First-principles data

[r2SCAN+rVV10 with HSE06 band edges] Rb2CuTaSe4 [Fddd], Cu on Ta's site, in the growth that favours it most: formation energy at the VBM for charge state -4 = 11.79 eV
[r2SCAN+rVV10 with HSE06 band edges] alpha-GeTe, O interstitial, optimal growth conditions for forming the defect (remark: further charges may be stable): formation energy at the VBM for charge state 0 = 1.99 eV, formation energy at the VBM for charge state -2 = 2.12 eV
[r2SCAN with HSE06 band edges] ordered Mg0.75Zn0.25O [P4/mmm, No. 123], Mg vacancy, 2h position, fractional coordinates 0.5, 0.5, 0.25, optimal growth conditions for forming this defect (remark: further charges may be stable): formation energy at the VBM for charge state +2 = 4.61 eV, formation energy at the VBM for charge state -1 = 4.40 eV, formation energy at the VBM for charge state -2 = 5.19 eV
[r2SCAN with HSE06 band edges] Cu2BeSnSe4 [I-4], Be on Cu's site, site 2c at 0 0.5 0.25, in the growth that favours it most: formation energy at the VBM for charge state +1 = -0.04 eV, formation energy at the VBM for charge state 0 = 1.15 eV